Calculated properties

When the (110) surface of tetragonal TaCu2Al intermetallic (space group P4mm) (thickness t = 9.9 Å) is calculated with HSE06 hybrid DFT, the density of states N(E) averaged over approximately EF ± 0.2 eV is 0.414 states/eV per atom.

We ran BEEF-vdW on tetragonal Ir2Rh9Pt intermetallic (space group P4/mmm) and found that its density of states N(E) averaged over approximately EF ± 0.4 eV is 1.356 states/eV per atom.

We ran HSE06 hybrid DFT on a (11-20)-oriented rhombohedral ordered Hf0.5Ti0.5Ni surface (space group R-3m) (thickness t = 4.1 Å) and found that its density of states N(E) averaged over approximately EF ± 0.2 eV is 0.579 states/eV per atom.

When Sn3Si6C (space group Imm2) is calculated with GGA-PBEsol, the density of states N(E) averaged over approximately EF ± 0.2 eV is 0.131 states/eV per atom.